Calculated properties

* tetragonal Ti2Mn2Co2GaAl (P-4m2), Al_Co^{0}, 32-atom cell: DFT-r2SCAN (remark: doubtful) mean outward NN displacement Δr around the defect 0.096 angstrom, max. displacement of host atoms 0.127 angstrom
* monoclinic BaSr3Ge2As4 (P21): DFT-r2SCAN ρ_calc 4.854 g cm⁻³, ⟨d_NN⟩ 2.703 angstrom, lattice parameter a 7.501 angstrom, b 9.439 angstrom, lattice constant c 8.490 angstrom, lattice angle β of the conventional cell 105.9 deg
* cubic AuBiAs (P213), (001) slab, 9.8 Å film: r²SCAN+rVV10 electronic density of states near the Fermi level (within about 0.2 eV) 0.302 states/eV per atom
* 1T-titanium(IV) sulfide (P-3m1), I_S, 1 in 18: rVV10 energy of substitution 0.31 eV
* rhombohedral RaB2PbO6 (R-3), Al_B, 1 in 8: DD-PBE0 computed gap between the highest occupied and lowest unoccupied levels 4.125 eV
* chalcopyrite AgInS2 (I-42d), Hg substituting for In, 1 in 10: DFT-HSE06 (remark: doubtful: it includes the strain energy of another functional's geometry) energy of substitution 2.61 eV
* tetragonal CdHgZn2S4 (I-4): DFT-PBEsol bulk modulus 69 GPa
* monoclinic Ta5Cr (C2/m), (110) slab, 9.1 Å film: DFT-r2SCAN vacuum work function 3.72 eV
* tetragonal Ca2Cu4GeAs3 (P-4m2): DFT-HSE06 electronic density of states near the Fermi level (within about 0.4 eV) 0.212 states/eV per atom
* tetragonal V2WRh (P4/mmm): DFT-PBEsol mean atomic volume 13.8 Å³/atom
* monoclinic Ga6PAs4Sb (Cm), As_Ga^{0} (site 6 of 6), 36-atom cell: M05 computed widest band gap in the vicinity of the Fermi level 1.534 eV, computed gap between the highest occupied and lowest unoccupied levels 1.534 eV
* RbBrF2 (R-3m): GW (G0W0@PBE) computed band-gap energy 6.95 eV
* tetragonal NdNiSb2 (P4/nmm): mBEEF electronic density of states near the Fermi level (within about 0.2 eV) 1.595 states/eV per atom, spin polarisation of the electronic states near the Fermi level 61.96 %, largest on-site spin moment 3.085 μB
* monoclinic Sc4HfTiO10 (Cm), Ti_Sc^{0} (site 2 of 4), 48-atom cell: DFT-r2SCAN mean outward NN displacement Δr around the defect -0.093 angstrom, max. displacement of host atoms 0.140 angstrom
* triclinic Mg4ZnIn5 (P-1), (100) slab, 10.1 Å film: r²SCAN+D3(BJ)-ATM electronic density of states near the Fermi level (within about 0.2 eV) 0.347 states/eV per atom
* monoclinic Pt4Ni3Al2 (C2/m): HISS electronic density of states near the Fermi level (within about 0.4 eV) 0.492 states/eV per atom
* hexagonal La5ZnPb3 (P63/mcm), V_Zn^{0}, 36-atom cell: DFT-r2SCAN mean outward NN displacement Δr around the defect -0.007 angstrom, max. displacement of host atoms 0.363 angstrom
* monoclinic Zn2V3O8 (C2/m), Nb_V (site 1 of 2), 1 in 6: DFT-HSE06 lattice parameter a 10.55 angstrom, b 5.754 angstrom, lattice constant c 5.020 angstrom, ⟨d_NN⟩ (dopant site, 6-fold coordination) 1.970 angstrom, volumetric strain based on volume per atom 2.908 %
* monoclinic Sc6SnGeS4 (C2/m): DFT-r2SCAN mean nearest-neighbour (NN) distance of germanium for a coordination number of 6 2.723 angstrom, mean nearest-neighbour (NN) distance of tin for a coordination number of 6 2.848 angstrom
* trigonal ZnCd5O6 (P31m): r²SCAN+SOC mixing enthalpy with respect to P63mc ZnO and P63mc CdO 5.965 meV atom⁻¹
* Cr2AgS4 (I41/amd), Zn substituting for Ag, 1 in 4: DFT-r2SCAN energy of substitution -1.85 eV
* trigonal Ca3STe2 (P-3m1), (11-20) slab, 4.3 Å film: DFT-HSE06 ⟨d_NN⟩ 2.835 angstrom, film thickness t from the outermost nuclear positions 2.792 angstrom, shortest interatomic distance 2.653 angstrom
* monoclinic HfTi4MoN6 (C2/m), (100) slab, 13.6 Å film: HSE03 vacuum work function 3.44 eV
* Sc2Se (P63/mmc), S substituting for Se, 1 in 8: r²SCAN+SOC electronic density of states near the Fermi level (within about 0.4 eV) 1.263 states/eV per atom
* In2Ga2BAs5 (R3m): DFT-r2SCAN lattice parameter a 4.020 angstrom, lattice constant c 49.82 angstrom, ρ_calc 5.391 g cm⁻³, ⟨d_NN⟩ 2.383 angstrom, shortest interatomic distance 2.051 angstrom
* tetragonal Sc2PdAg (P4/mmm), (110) slab, 7.0 Å film: DFT-PBEsol (remark: doubtful: the k-mesh, or the interpolation on it, may be too coarse) electronic density of states near the Fermi level (within about 0.2 eV) 0.934 states/eV per atom
* tetragonal CaSc2In9 (P4/mmm): DFT-PBEsol electronic density of states near the Fermi level (within about 0.4 eV) 0.468 states/eV per atom
* monoclinic PbMn2Br6 (C2/m), 2D sheet, 1 layer: HSE06+D3(BJ) net magnetization 1.11 μB per atom
* rhombohedral Mg4AuSn (R-3m), Ga_Mg (10-fold site), 1 in 16: DFT-r2SCAN (remark: doubtful) energy of substitution 0.16 eV
* monoclinic Pb2SeTe (C2/m): DFT-r2SCAN (remark: doubtful: the cells may differ in a second way, such as a distortion that only some of them made, so their differences needn't come from the stated change) lattice parameter a 7.778 angstrom, b 13.53 angstrom, lattice constant c 7.813 angstrom
* LaCr6S8 (R-3), neutral Cr vacancy, 30-atom cell, from the pure elements: DFT-PBEsol (remark: doubtful) E_f 2.54 eV
* SnPtO4 (Cmmm): rSCAN (remark: doubtful: it includes the strain energy of another functional's geometry) E_form -1.28 eV/atom